| compound | case | theory | remark | result |
|---|---|---|---|---|
| amorphous InGaZnO_x (In/Ga/Zn molar ratio 5/1/6) | In atom (bonded to 6 O; to 5 O without the defect; 3.17 Å from the defect) at an O vacancy (charge +2; the missing O was bonded to 3 In; nearest metals In at 2.1 Å, In at 2.3 Å, In at 2.4 Å, In at 3.0 Å and In at 3.2 Å) | LAK on r2SCAN geometries | such values missed their lab check, which had only other elements; a learned potential made the glass | C_Q(¹¹⁵In) -196 MHz |
| amorphous In-Ga-O with In:Ga = 2:1 | In atom (bonded to 4 O; to 5 O without the defect; 2.52 Å from the defect) at an O vacancy (charge +2; the missing O was bonded to 3 In and 1 Ga; nearest metals In at 2.3 Å, Ga at 2.4 Å, In at 2.5 Å, In at 3.2 Å and Ga at 3.5 Å) | HSE06 on r2SCAN geometries | such values missed their lab check, which had only other elements; a learned potential made the glass | C_Q(¹¹⁵In) -197 MHz |
| amorphous In-Zn-O with In:Zn = 2:1 | In atom (bonded to 6 O; 3.67 Å from the defect) at an O vacancy with one H 3.3 Å away (charge -1; as H on metal; the missing O was bonded to 3 In and 1 Zn; the metals nearest to the vacant site are In at 1.8 Å, In at 1.9 Å, In at 2.0 Å, In at 3.4 Å and In at 3.5 Å) | LAK on r2SCAN geometries | such values missed their lab check, which had only other elements; a learned potential made the glass; metals trap two of the electrons, and in HSE06 such forms are almost never as stable as charge +1 | C_Q(¹¹⁵In) -304 MHz |
| amorphous In-Ga-O with In:Ga = 3:1 | In atom (with a share of the trapped electrons; neighbours O at 2.04, 2.23, 2.25, 2.37 and 2.39 Å; nearest metal In at 2.87 Å; 1.96 Å from the defect) at an O vacancy (charge 0; the missing O was bonded to 3 In and 1 Ga; nearest metals In at 1.8 Å, In at 2.0 Å, Ga at 2.1 Å, In at 2.7 Å and Ga at 3.7 Å) | DFT (r2SCAN) | such values missed their lab check, which had only other elements; a learned potential made the glass; it may ionize in a larger cell | C_Q(¹¹⁵In) -279 MHz; ηQ 0.54 |
| amorphous InGaZnO_x (In/Ga/Zn molar ratio 2/1/3) | In atom (bonded to 5 O; 3.15 Å from the defect) at an O vacancy holding two H (charge 0; as two H on metals; the missing O was bonded to 3 In and 1 Zn; nearest metals In at 2.0 Å, In at 2.1 Å, Zn at 2.5 Å, In at 2.6 Å and Zn at 3.2 Å) | DFT (r2SCAN) | such values missed their lab check, which had only other elements; a learned potential made the glass | C_Q(¹¹⁵In) 184 MHz; ηQ 0.63 |
| amorphous In-Ga oxide (In:Ga = 1:2) | In atom (bonded to 6 O; 2.82 Å from the defect) at interstitial H (charge -1; as H on metal; nearest metals Ga at 1.6 Å, Ga at 2.2 Å, Ga at 2.6 Å, In at 2.8 Å and Ga at 3.1 Å) | HSE06 on r2SCAN geometries | such values missed their lab check, which had only other elements; a learned potential made the glass; usually not the lowest form at this charge | C_Q(¹¹⁵In) 141 MHz |
| amorphous InGaZnO_x (In/Ga/Zn molar ratio 2/1/1) | In atom (bonded to 6 O; 2.29 Å from the defect) at an O vacancy (charge +2; the missing O was bonded to 1 In and 2 Ga; nearest metals Ga at 1.7 Å, Ga at 2.2 Å, In at 2.3 Å, Zn at 3.1 Å and In at 3.3 Å) | LAK on r2SCAN geometries | such values missed their lab check, which had only other elements; a learned potential made the glass; includes a lasting rearrangement of the glass | C_Q(¹¹⁵In) 211 MHz |
| amorphous In2O3 | In atom (bonded to 5 O; 2.94 Å from the defect) at interstitial H (charge -1; as a hydroxyl; nearest metals In at 2.6 Å, In at 2.7 Å, In at 2.9 Å, In at 3.2 Å and In at 3.2 Å) | HSE06 on r2SCAN geometries | such values missed their lab check, which had only other elements; a learned potential made the glass; metals trap two of the electrons, and in HSE06 such forms are almost never as stable as charge +1; includes a lasting rearrangement of the glass | C_Q(¹¹⁵In) 182 MHz |
| amorphous InGaZnO_x (In/Ga/Zn molar ratio 2/3/1) | In atom (bonded to 6 O; 3.99 Å from the defect) at an O vacancy with one H 2.1 Å away (charge -1; as H on metal; the missing O was bonded to 1 In and 2 Ga; the metals nearest to the vacant site are Ga at 1.6 Å, Ga at 1.6 Å, In at 2.3 Å, Ga at 3.5 Å and Ga at 3.8 Å) | HSE06 on r2SCAN geometries | such values missed their lab check, which had only other elements; a learned potential made the glass; metals trap two of the electrons, and in HSE06 such forms are almost never as stable as charge +1 | C_Q(¹¹⁵In) -66 MHz |
| amorphous InGaZnO_x (In/Ga/Zn molar ratio 2/1/2) | In atom (bonded to 6 O at 2.07 to 2.28 Å), defect-free, quenched sample 7 | LAK on r2SCAN geometries | such values missed their lab check, which had only other elements; a learned potential made the glass | C_Q(¹¹⁵In) -169 MHz |
| amorphous InGaZnO_x (In/Ga/Zn molar ratio 3/1/1) | In atom (bonded to 5 O at 2.01 to 2.27 Å), defect-free, quenched sample 7 | LAK on r2SCAN geometries | such values missed their lab check, which had only other elements; a learned potential made the glass | C_Q(¹¹⁵In) -228 MHz |
| amorphous In-Zn-O with In:Zn = 5:1 | In atom (bonded to 4 O at 2.03 to 2.16 Å), defect-free, quenched sample 4 | r2SCAN with semicore states | such values missed their lab check, which had only other elements; a learned potential made the glass | C_Q(¹¹⁵In) 274 MHz |
| amorphous InGaZnO_x (In/Ga/Zn molar ratio 5/1/3) | In atom (bonded to 6 O at 2.07 to 2.29 Å), defect-free, quenched sample 5 | r2SCAN with semicore states | such values missed their lab check, which had only other elements; a learned potential made the glass | C_Q(¹¹⁵In) -232 MHz |
| amorphous In-Zn-O with In:Zn = 1:2 | In atom (bonded to 6 O at 2.11 to 2.34 Å), defect-free, quenched sample 3 | r2SCAN with semicore states | such values missed their lab check, which had only other elements; a learned potential made the glass; the sign means little, as η is near 1 | C_Q(¹¹⁵In) 176 MHz |
| amorphous In-Ga-O with In:Ga = 1:5 | In atom (bonded to 6 O; to 5 O without the defect; 2.98 Å from the defect) at interstitial H (charge -1; as a hydroxyl; nearest metals In at 2.5 Å, Ga at 2.6 Å, Ga at 2.6 Å, In at 3.0 Å and Ga at 3.2 Å) | LAK on r2SCAN geometries | such values missed their lab check, which had only other elements; a learned potential made the glass; metals trap two of the electrons, and in HSE06 such forms are almost never as stable as charge +1 | C_Q(¹¹⁵In) 135 MHz |
| amorphous In-Zn-O with In:Zn = 1:3 | In atom (with a share of the trapped electrons; neighbours O at 2.20, 2.28, 2.29, 2.30 and 2.47 Å; nearest metal Zn at 2.68 Å; 2.16 Å from the defect) at an O vacancy holding one H (charge -1; as H on metal; the missing O was bonded to 1 In and 3 Zn; nearest metals Zn at 1.9 Å, Zn at 2.0 Å, Zn at 2.1 Å, In at 2.2 Å and Zn at 3.1 Å) | DFT (r2SCAN) | such values missed their lab check, which had only other elements; a learned potential made the glass; it may ionize in a larger cell; metals trap two of the electrons, and in HSE06 such forms are almost never as stable as charge +1 | C_Q(¹¹⁵In) -241 MHz; ηQ 0.55 |
| amorphous InGaZnO_x (In/Ga/Zn molar ratio 1/3/6) | In atom (bonded to 5 O; 2.75 Å from the defect) at an O vacancy with one H 2.4 Å away (charge -1; as H on metal; the missing O was bonded to 2 In, 1 Ga and 1 Zn; the metals nearest to the vacant site are In at 1.7 Å, Ga at 1.9 Å, Zn at 2.3 Å, In at 2.6 Å and Zn at 3.4 Å) | DFT (r2SCAN) | such values missed their lab check, which had only other elements; a learned potential made the glass; it may ionize in a larger cell; metals trap two of the electrons, and in HSE06 such forms are almost never as stable as charge +1 | C_Q(¹¹⁵In) 206 MHz; ηQ 0.62 |
| amorphous InGaZnO_x (In/Ga/Zn molar ratio 4/1/1) | In atom (bonded to 6 O; 2.65 Å from the defect) at interstitial H (charge -1; as H on metal; nearest metals In at 1.9 Å, In at 2.0 Å, In at 2.7 Å, In at 2.9 Å and In at 3.5 Å) | DFT (r2SCAN) | such values missed their lab check, which had only other elements; a learned potential made the glass; usually not the lowest form at this charge | C_Q(¹¹⁵In) 92 MHz; ηQ 0.62 |
| amorphous InGaZnO_x (In/Ga/Zn molar ratio 3/2/1) | In atom (bonded to 5 O; 3.13 Å from the defect) at interstitial H (charge +1; as a hydroxyl; nearest metals In at 2.5 Å, In at 2.5 Å, In at 2.6 Å, In at 3.1 Å and Ga at 3.3 Å) | LAK on r2SCAN geometries | such values missed their lab check, which had only other elements; a learned potential made the glass | C_Q(¹¹⁵In) -128 MHz |
| amorphous InGaZnO_x (In/Ga/Zn molar ratio 1/3/2) | In atom (bonded to 4 O; 3.70 Å from the defect) at an O vacancy holding one H (charge -1; as H on metal; the missing O was bonded to 2 Ga and 1 Zn; nearest metals Ga at 1.5 Å, Ga at 1.7 Å, Zn at 2.3 Å, Ga at 3.2 Å and Ga at 3.3 Å) | DFT (r2SCAN) | such values missed their lab check, which had only other elements; a learned potential made the glass; metals trap two of the electrons, and in HSE06 such forms are almost never as stable as charge +1 | C_Q(¹¹⁵In) -159 MHz; ηQ 0.58 |
| amorphous InGaZnO4 | In atom (with a share of the trapped electrons; neighbours O at 2.13, 2.26, 2.32, 2.33 and 2.60 Å; nearest metal In at 2.93 Å; 2.01 Å from the defect) at an O vacancy with one H 4.2 Å away (charge -1; as H on metal; the missing O was bonded to 2 In, 1 Ga and 1 Zn; the metals nearest to the vacant site are In at 1.6 Å, In at 2.0 Å, Zn at 2.2 Å, Ga at 3.3 Å and Ga at 3.4 Å) | LAK on r2SCAN geometries | such values missed their lab check, which had only other elements; a learned potential made the glass; metals trap two of the electrons, and in HSE06 such forms are almost never as stable as charge +1 | C_Q(¹¹⁵In) -286 MHz; ηQ 0.78 |
| amorphous InGaZnO_x (In/Ga/Zn molar ratio 1/2/1) | In atom (bonded to 6 O; 3.97 Å from the defect) at an O vacancy (charge +2; the missing O was bonded to 2 Ga and 2 Zn; nearest metals Ga at 2.1 Å, Zn at 2.2 Å, Zn at 2.5 Å, Ga at 2.6 Å and Ga at 3.4 Å) | HSE06 on r2SCAN geometries | such values missed their lab check, which had only other elements; a learned potential made the glass | C_Q(¹¹⁵In) 280 MHz |
| amorphous In-Ga-O with In:Ga = 1:1 | In atom (bonded to 7 O; to 6 O without the defect; 3.60 Å from the defect) at interstitial H (charge -1; as a hydroxyl; nearest metals In at 2.4 Å, Ga at 2.6 Å, In at 2.8 Å, Ga at 3.1 Å and Ga at 3.3 Å) | HSE06 on r2SCAN geometries | such values missed their lab check, which had only other elements; a learned potential made the glass; metals trap two of the electrons, and in HSE06 such forms are almost never as stable as charge +1 | C_Q(¹¹⁵In) 207 MHz |
| amorphous InGaZnO_x (In/Ga/Zn molar ratio 10/1/1) | In atom (bonded to 5 O at 2.08 to 2.21 Å), defect-free, quenched sample 7 | r2SCAN with semicore states | such values missed their lab check, which had only other elements; a learned potential made the glass | C_Q(¹¹⁵In) -202 MHz |